Calculated properties

* Si(110) with a single hydrogen atom chemisorbed on each first-layer silicon atom, etch step (*Si)SiF3 → *SiF + SiF2(g) (SiF2 leaving; once the site has reacted with 2 HF), A_cell = 1.25 nm²: HSE06-D3(BJ)//r²SCAN+rVV10 (remark: its k-points omit Γ, so the gap may be too wide) theoretical gap between the highest occupied and lowest unoccupied levels of the thin slab before reaction, including surface states 2.50 eV, position of the slab's highest filled level prior to reaction, with the vacuum level set to zero -5.80 eV, pre-reaction lowest unoccupied energy level of the slab with respect to vacuum -3.30 eV, theoretical transition-state bandgap of the thin slab with surface states 2.13 eV
* Ge(110) with a single hydrogen atom chemisorbed on each first-layer germanium atom, etch step (*Ge)GeF3 + H2O(g) → *GeH + GeF3(OH)(g) (H2O breaking the last Ge-Ge back bond; once the site has reacted with 2 HF), A_cell = 1.36 nm²: HSE06-D3(BJ)//r²SCAN+rVV10 (remark: its k-points omit Γ, so the gap may be too wide; may include the relief of strain in an etched pit; other bonds change too) theoretical E_LUMO − E_HOMO of the reacted thin slab (surface states counted, any gas product removed) 2.52 eV, slab HOMO energy vs. vacuum after reaction, with any gas-phase product removed -5.19 eV, E_LUMO − E_vac of the slab (after the step, any gaseous product desorbed) -2.67 eV
* amorphous InGaZnO4 with 6.9 OH per nm², reaction O-H* + ZrCl4 → O-ZrCl3* + HCl (first ligand exchange), 1.16 nm² cell: HSE06-D3(BJ)//r²SCAN+rVV10 (remark: one patch of a glass that a learned potential made; other bonds change too) theoretical transition-state bandgap of the thin slab with surface states included 3.33 eV, theoretical thin-slab band gap with surface states for the product surface after any gaseous product has desorbed 3.34 eV, slab HOMO energy vs. vacuum after reaction (any gas-phase product removed) -7.90 eV, E_LUMO of the reacted slab vs. vacuum (any gas-phase product removed) -4.57 eV
* (11-20) face of 4H-SiC terminated by hydrogen, reaction SiH2Cl2(g) + H* → SiH2Cl* + HCl(g) (exchange with a surface group; the molecule's Si atom gives one of its own H atoms to the leaving group, and takes the surface's) at a surface Si atom, A_cell = 1.07 nm²: HSE06-D3(BJ)//r²SCAN+rVV10 (remark: its k-points omit Γ, so the gap may be too wide) theoretical gap between the highest occupied and lowest unoccupied levels of the unreacted thin slab (surface states included) 4.53 eV, ε_HOMO of the starting slab relative to the vacuum level -5.99 eV, lowest unoccupied energy level of the starting slab with respect to vacuum -1.46 eV, theoretical thin-slab band gap with surface states for the product surface after any gaseous product has desorbed 4.52 eV, slab HOMO energy vs. vacuum after reaction (any gas-phase product removed) -6.36 eV, E_LUMO of the reacted slab vs. vacuum (any gas-phase product removed) -1.84 eV
* (100) surface of Si0.5Ge0.5 in the 2×1 reconstruction with one Cl at each end of every dimer, etch step (*Si)SiCl3 + HCl(g) → *SiH + SiCl4(g) (HCl breaking the last Si-Si back bond; once the site has reacted with 2 HCl), site: Si, initial bonds (Å): Cl 2.04, Cl 2.04, Cl 2.04, Si 2.38, bond broken: 2.38 Å, cell area: 1.22 nm²: r²SCAN+rVV10 (remark: includes the strain of a crowded layer; its k-points omit Γ, so the gap may be too wide; one random arrangement of the alloy) theoretical gap between the highest occupied and lowest unoccupied levels of the thin slab before reaction, including surface states 1.67 eV, theoretical transition-state bandgap of the thin slab with surface states 1.16 eV
* α-cristobalite SiO2(101) at a hydroxyl coverage of 4.9 nm⁻² (one OH per silanol Si), reaction Si-O-H* + InMe3 → Si-O-InMe2* + CH4 (next cycle's ligand exchange; following O-H* + SiCl4 → O-SiCl3* + HCl and then O-SiCl3* + H2O → O-SiCl2(OH)* + HCl and then O-SiCl2(OH)* + H2O → O-SiCl(OH)2* + HCl and then O-SiCl(OH)2* + H2O → O-Si(OH)3* + HCl; the grafted Si is bonded to one O of the surface), A_cell = 1.63 nm²: HSE06-D3(BJ)//r²SCAN+rVV10 theoretical gap between the highest occupied and lowest unoccupied levels of the unreacted thin slab (surface states included) 7.65 eV, ε_HOMO of the starting slab relative to the vacuum level -8.90 eV, lowest unoccupied energy level of the starting slab with respect to vacuum -1.25 eV, theoretical transition-state bandgap of the thin slab with surface states included 5.58 eV, theoretical thin-slab band gap with surface states for the product surface after any gaseous product has desorbed 5.81 eV, slab HOMO energy vs. vacuum after reaction (any gas-phase product removed) -7.36 eV
* β-Si3N4(0001) with 6.0 NH2 and 6.0 NH per nm², reaction N-AlMe(NH2)* + NH3 → N-Al(NH2)2* + CH4 (co-reactant's ligand exchange; following N-H* + AlMe3 → N-AlMe2* + CH4 and then N-AlMe2* + NH3 → N-AlMe(NH2)* + CH4; the grafted Al is bonded to one N and two NH2 of the surface), 1.50 nm² cell: HSE06-D3(BJ)//r²SCAN+rVV10 theoretical gap between the highest occupied and lowest unoccupied levels of the unreacted thin slab (surface states included) 4.22 eV, ε_HOMO of the starting slab relative to the vacuum level -5.14 eV, lowest unoccupied energy level of the starting slab with respect to vacuum -0.93 eV, theoretical thin-slab band gap with surface states for the product surface after any gaseous product has desorbed 4.19 eV, slab HOMO energy vs. vacuum after reaction (any gas-phase product removed) -5.02 eV, E_LUMO of the reacted slab vs. vacuum (any gas-phase product removed) -0.83 eV
* pristine α-Al2O3(1-102), etch step *OH + *OH → *O + H2O(g) (H2O forming from OH and a neighbouring OH; once the site has reacted with 2 HCl), A_cell = 1.22 nm²: HSE06-D3(BJ)//r²SCAN+rVV10 theoretical transition-state bandgap of the thin slab with surface states 5.51 eV, theoretical E_LUMO − E_HOMO of the reacted thin slab (surface states counted, any gas product removed) 4.71 eV, slab HOMO energy vs. vacuum after reaction, with any gas-phase product removed -8.22 eV, E_LUMO − E_vac of the slab (after the step, any gaseous product desorbed) -3.51 eV
* diamond(110) that is otherwise H-covered, reaction BH2* → BH* + H* (decomposition of an adsorbed fragment; the group's H moves to a surface C atom that is bonded to its site) at two bonded surface atoms (C-BH2 and bare C), A_cell = 1.07 nm²: HSE06-D3(BJ)//r²SCAN+rVV10 (remark: its k-points omit Γ, so the gap may be too wide; the surface rearranged as it relaxed) theoretical gap between the highest occupied and lowest unoccupied levels of the unreacted thin slab (surface states included) 2.51 eV, ε_HOMO of the starting slab relative to the vacuum level -4.21 eV, lowest unoccupied energy level of the starting slab with respect to vacuum -1.70 eV
* clean AlN(10-10), etch step *AlBr + HBr(g) → *AlBr-Br + H (on 1 N), where Br is shared with Al (HBr splitting its H-Br bond; once the site has reacted with 1 HBr), A_cell = 0.93 nm²: r²SCAN+rVV10 theoretical gap between the highest occupied and lowest unoccupied levels of the thin slab before reaction, including surface states 2.97 eV
* hydroxylated monoclinic ZrO2(-111), with 4.5 bridging OH per nm², reaction O-H* + Zr(MeCp)2Me(OMe) → O-Zr(MeCp)2(OMe)* + CH4 (first ligand exchange), 1.33 nm² cell: HSE06-D3(BJ)//r²SCAN+rVV10 theoretical gap between the highest occupied and lowest unoccupied levels of the unreacted thin slab (surface states included) 5.54 eV, ε_HOMO of the starting slab relative to the vacuum level -7.23 eV, lowest unoccupied energy level of the starting slab with respect to vacuum -1.69 eV, theoretical transition-state bandgap of the thin slab with surface states included 4.54 eV, theoretical thin-slab band gap with surface states for the product surface after any gaseous product has desorbed 4.35 eV, slab HOMO energy vs. vacuum after reaction (any gas-phase product removed) -5.63 eV